Calculated properties

| crystal | space group | case | theory | result | experimental value |
|---|---|---|---|---|---|
| SrNi3Sb2As | #131 | - | DFT-r2SCAN | highest zone-centre vibrational wavenumber excluding the longitudinal-optical (LO) shift 363 1/cm; minimum optical vibrational frequency -20 1/cm | - |
| Ca3HgTi4O12 | #94 | - | r2SCANh | ε_s 108.3 | - |
| CuAgAsP3 | P21 | temperature: 600, doping: 19 | DFT-r2SCAN | N_v*K* (n-type, 10¹⁹ cm⁻³, 600 K) 2.3; n-type power factor anisotropy at 600 K (best-axis peak over worst-axis value at the same doping) 1.8; N_v*K* (p-type, 10¹⁹ cm⁻³, 600 K) 6.3; peak σS² along the most favourable axis relative to σS² along the least favourable axis at equal p-type doping (600 K) 2.7 | - |
| Mg2GeS4 | #227 | - | r2SCAN+rVV10 | magnetic moment per atom 0.00 μB per atom | - |
| ilmenite-type ZnGeO3 | #148 | temperature: 300, bands: hse06, carriers: electrons, doping: 19 | AMSET (r2SCAN's bands fitted to HSE06's, with spin-orbit coupling) | AMSET-predicted Seebeck coefficient α at 300 K for 10¹⁹ cm⁻³ electron doping -114 μV/K; maximum n-type power factor at 300 K (AMSET) 3.3 μW/(cm K²); maximum n-type power factor along the best axis at 300 K (AMSET) 3.4 μW/(cm K²); AMSET peak σS² along the most favourable axis divided by σS² along the least favourable axis at equal n-type doping and 300 K 1.1; ZT at optimal n-type doping (T = 300 K, assumed κ_L) 0.09 | - |
| ThAsH | #194 | - | DFT-r2SCAN | ρ_calc 9.17 g/cm^3; energy relative to competing phases -169 meV/atom; energy of cohesion 5.01 eV per atom | - |
| HfTi2Nb3 | #65 | - | DFT-PBEsol | ρ_calc 8.62 g/cm^3; energy relative to competing phases 54 meV/atom; density of states at the Fermi level 1.55 per eV per atom | - |
| ScNbO4 | I-4m2 | (213) surface | DFT-r2SCAN | γ_surf 1.05 J m-2 | - |
| LaPd2Cd3 | #191 | - | DFT-r2SCAN | ρ_calc 8.85 g/cm^3; energy relative to competing phases 44 meV/atom; energy of cohesion 3.09 eV per atom; density of states at the Fermi level 0.70 per eV per atom | - |
| ordered TlGa0.5Al0.5Te2 | #121 | - | r2SCAN+rVV10 | ρ_calc 6.85 g/cm^3; energy relative to competing phases 1 meV/atom; energy of cohesion 3.18 eV per atom | - |
| Tm6BiO12(0001) slab | #148 | - | DFT-r2SCAN | work function 6.44 eV | - |
| InGe2Se | #156 | carriers: electrons | HSE06 with spin-orbit coupling where it matters, over all directions | electron effective mass 0.08 m0 | - |
| HgCdTe2 | R3m | - | Boltzmann equation in r2SCAN | proportion of κ_L due to wave-like phonon tunnelling at 300 K (Boltzmann equation, r2SCAN) 5.48 %; anisotropy factor κ_lat(max)/κ_lat(min) at T = 300 K from the BTE with the r2SCAN meta-GGA 1.12; minimum principal component of κ_ph(300 K) from the BTE at the r²SCAN level 1.18 W m-1 K-1; r2SCAN Boltzmann-equation mean phonon linewidth relative to frequency at 300 K 5.40 %; directionally averaged lattice contribution to the thermal conductivity at 300 K (DFT, r2SCAN) 1.28 W m-1 K-1 | - |
| LaPrFeN2 | Pnma | - | DFT-r2SCAN | ρ_calc 6.97 g/cm^3; energy relative to competing phases 33 meV/atom; density of states at the Fermi level 0.24 per eV per atom | - |
| Ca3Hf5N8 | R-3m | - | DFT-r2SCAN | difference in %R between polarizations (λ = 633 nm) 4 points; ⟨ε_2^inter⟩ (λ = 800–2500 nm) 1.9; average C_abs/V of a small sphere in water (λ = 700–1350 nm) 33.3 μm² per μm³; average C_abs/V of a small sphere in water (λ = 400–700 nm) 5.0 μm² per μm³ | - |
| Sr3TeO6 | #14 | - | DFT-r2SCAN | ρ_calc 5.42 g/cm^3; energy of cohesion 5.02 eV per atom | - |
| Te7S2 | C2 | - | r2SCAN+rVV10 | magnetic moment per atom 0.00 μB per atom | - |
| GeO2 | #141 | - | DFT-r2SCAN | ρ_calc 5.60 g/cm^3; energy relative to competing phases 83 meV/atom; energy of cohesion 4.92 eV per atom | GeO2 (phase not stated): cohesive energy 5.01 eV per atom (heats of formation); GeO2 (α, tetragonal, P42/mnm): density 6.239 g/cm³ (293 K) |
| HfNb4Mo | Pmma | (100) surface | DFT-r2SCAN | work function 4.59 eV | - |
| Ag2CdGeTe4 | #7 | - | derived from AMSET without the carriers' screening of phonons (r2SCAN's bands fitted to HSE06's, with spin-orbit coupling), and from the phonons' Boltzmann equation (r2SCAN) | figure of merit zT at 900 K and optimal hole doping, with κ_l scaled from its 300 K value 2.20 | - |
| CrMn4Cu2Al5Si6 | P4mm | - | DFT-r2SCAN | ρ_calc 5.42 g/cm^3; energy relative to competing phases 8 meV/atom; energy of cohesion 4.18 eV per atom; density of states at the Fermi level 0.15 per eV per atom | - |
| ScAlF6 | R-3 | - | DFT-r2SCAN | ρ_calc 2.97 g/cm^3; energy relative to competing phases -5 meV/atom; energy of cohesion 5.68 eV per atom | - |
| NiAs-type PtBi(21-30) slab | - | - | DFT-r2SCAN | γ_surf 0.71 J m-2 | - |
| Na16In4GeTe12 | #197 | - | r2SCAN with the gap of HSE06, with independent particles | Im(ñ) of the film at 248 nm 1.70; film refractive index at 248 nm 2.57 | - |
| Hf2B2C | #166 | - | DFT-r2SCAN | r2SCAN electron-phonon resistivity at 300 K in the lowest-resistivity direction 6.76 micro-ohm cm; resistivity ratio of the least conductive to the most conductive direction at the r2SCAN level 1.11; ρ_ph(77 K) from Ziman's resistivity formula 0.56 micro-ohm cm; r2SCAN phonon-limited TCR at 300 K 0.513 % per K; τ_Drude (300 K, r2SCAN) 35.1 fs; unscreened plasma frequency ω_p from the r²SCAN functional 4.38 eV | - |
| HfZr3N4 | P-3m1 | spin-orbit: if heavy | the Boltzmann equation for a metal (on r2SCAN's electron-phonon coupling, with PBEsol's spin-orbit correction) | electron-phonon resistivity ρ_e-ph at T = 300 K 31.96 micro-ohm cm; phonon-limited resistivity at 300 K along the most conductive direction (r2SCAN, with any spin-orbit correction) 19.22 micro-ohm cm; ρ_max/ρ_min over directions (r2SCAN, SOC-corrected where applicable) 2.49; electron λ_mfp (300 K, r2SCAN, any SOC correction applied) 21.4 nm; Drude relaxation time at 300 K (r2SCAN, with any spin-orbit correction) 37.3 fs; r2SCAN resistivity of a square wire of width 8 nm at 300 K, including any spin-orbit correction 43.2 micro-ohm cm | - |
| Cd3Sb2O8 | #88 | - | DFT-r2SCAN | magnetic moment per atom 0.00 μB per atom | - |
| La2Sc2TeSe5 | Amm2 | - | r2SCAN+D4 | magnetic moment per atom 0.00 μB per atom | - |
| NbSiTe | P4/nmm | - | r2SCAN+rVV10 | atomic volume 21.0 A^3/atom | - |
| BeTaNF4 | #129 | - | r2SCANh, of the electrons alone, at long wavelengths | double refraction 0.521; index of refraction (n) 1.729 | - |
| Li2Ge2O5 | Imm2 | - | DFT-HSE06 | computed band-gap energy 4.60 eV | - |
| InSn4 | #191 | - | DFT-PBEsol | computed band-gap energy 0.00 eV | - |